First-principles data

According to r2SCAN+rVV10, HfI4/α-cristobalite SiO2(101), surface groups: 2.4 OSiMe3 nm⁻² + 2.4 OH nm⁻² (coverage 0.61 per nm², intact) (remark: distant slab atoms move, so it may depend on the cell's size; one of several forms of this termination) has a closest-contact distance between adsorbate Hf and surface H atoms not bonded to each other of 3.13 Å and a largest Δd(Hf-I) on adsorption of 0.010 Å. At the HSE06 level, Sn on Si's site next to interstitial C in diamond cubic Si in Fd-3m (charge -1, spin 1/2, about Cs symmetry, nucleus: Si with 4 Si at 2.33 to 2.36 Å, 3.72 Å from the atom with the most spin, mean of 2 alike) (remark: probably depends on the cell's size; the isotropic part lacks core polarization) shows an isotropic hyperfine interaction with the ²⁹Si nucleus of -21.8 MHz and a ²⁹Si dipolar hyperfine coupling T (A∥ = a_iso + 2T) of -2.62 MHz. At the r2SCAN+rVV10 level, the reaction EtSH → C2H5S* + H* (by C-H scission; EtSH = ethanethiol) on bare Ru(0001) surface (1.01 nm² cell) shows a Bader charge of the reacting C atom at the transition state of -0.21 e and a Bader charge of the reacting H atom at the transition state of -0.01 e. According to r2SCAN, a Ga atom (bonded to 5 O; to 4 O without the defect; 3.33 Å from the defect) at an O vacancy (charge +2; the missing O was bonded to 1 Ga and 2 Zn; nearest metals Zn at 2.2 Å, Zn at 2.4 Å, Ga at 2.5 Å, Ga at 2.7 Å and Ga at 2.7 Å) in melt-quenched amorphous InGaZnO4 (quench rate 270 K/ps) (remark: not checked against measurements; a learned potential made the glass; includes a lasting rearrangement of the glass; without the cell's charged background, about 0.2 eV higher per unit of positive charge; with the core hole its sign may differ) has an initial-state ΔBE(Ga 1s) vs. the Ga mean in the defect-free film of 0.01 eV and an initial-state ΔBE(Ga 1s) vs. the same atom without the defect of 0.21 eV. At the ωB97M-V//ωB97X-D3(BJ) level, the gas-phase dissociation SnH(OH)3⁺ → Sn(OH)3 + H⁺ (remark: not checked against measurements) shows a dissociation energy at 0 K of 6.13 eV. According to r2SCAN-D4//ωB97X-D3(BJ), gas-phase negative ion formation via e⁻ + SnF2(NH2) → SnF(NH2)⁻ + F (remark: not checked against measurements) has a thermodynamic threshold energy at 0 K of 2.52 eV. At the rev-vdW-DF2//r2SCAN+rVV10 level, the reaction C4H9* + H2O → C4H10 + OH* at a full inhibitor layer of butanethiol (bound by BuSH → C4H9* + S* + ½ H2; 2.7 per nm²) on bare W(110) (1.48 nm² cell) (remark: r2SCAN+rVV10 missed its lab check on layers' densities and losses) shows an apparent activation energy relative to the separated reactants of 0.39 eV, a reaction energy to the adsorbed products, relative to the separated reactants of -1.02 eV, a reaction energy between isolated reactants and isolated products of -0.58 eV, an overall energy change from isolated reactants to isolated products (with annealing of the surface) of -0.80 eV and a byproduct desorption energy, E_des of 0.45 eV. According to r2SCAN+rVV10, the reaction [C2H3O2]* + MoCp2H2 → H* + [C2H3O2]MoH(C5H5)2* (MoCp2H2 = bis(cyclopentadienyl)dihydridomolybdenum) at a full inhibitor layer of acetic acid (bound by AcOH + OH* → C2H3O2* + H2O; 5.4 per nm²) on amorphous Al2O3 with 7.2 OH per nm² (1.11 nm² cell) (remark: not checked against measurements; a higher saddle may lie on the way; an unconfirmed saddle; one patch of a glass that a learned potential made; other bonds change too; the reference layer relaxed to a lower form; the slab has a lower form) has an apparent activation energy relative to the separated reactants of 2.82 eV and an Ea from the adsorbed state of 3.46 eV. According to r2SCAN, InP in F-43m (in tension along [210], other stresses relaxed) has a transverse strain ε⊥ orthogonal to [001] and the load under an applied tensile strain of 15% of -0.6 %, a transverse strain ε⊥ orthogonal to [001] and the load under an applied tensile strain of 17.5% of -0.3 %, a transverse strain ε⊥ orthogonal to [001] and the load under an applied tensile strain of 20% of 0.1 %, a transverse strain ε⊥ orthogonal to [001] and the load under an applied tensile strain of 22.5% of 0.5 %, a transverse strain ε⊥ orthogonal to [001] and the load under an applied tensile strain of 25% of 0.9 % and a transverse strain ε⊥ orthogonal to [001] and the load under an applied tensile strain of 26.2% of 1.0 %. According to r2SCAN on HSE06 geometries, Al_Hf in baddeleyite-type HfO2 (charge +1, spin 1, about C1 symmetry, nucleus: Hf with 7 O at 2.01 to 2.29 Å, 4.08 Å from the atom with the most spin) (remark: a lower, rearranged state exists; the isotropic part lacks core polarization) has a ¹⁷⁷Hf Fermi contact hyperfine interaction of -9.55 MHz and a dipolar ¹⁷⁷Hf hyperfine coupling constant T (A∥ = a_iso + 2T) of 0.22 MHz. At the r2SCAN level, H at the Σ9 (111)/(-1-15)[1-10] asymmetric tilt grain boundary in fcc Cu (one solute atom per 1.00 nm²) (remark: this method missed its lab check) shows an impurity segregation energy at the preferred site with respect to an interstitial position in bulk Cu (negative = exothermic) of -0.12 eV. At the CCSD(T)//ωB97X-D3(BJ) level, gaseous CuEt (name: ethylcopper) (remark: not checked against measurements) shows a vertical IE of 8.40 eV, an adiabatic ionisation potential (AIP) of 8.14 eV, a vertical EA of 0.33 eV, an EA_adiab of 0.37 eV and an anion VDE of 0.40 eV.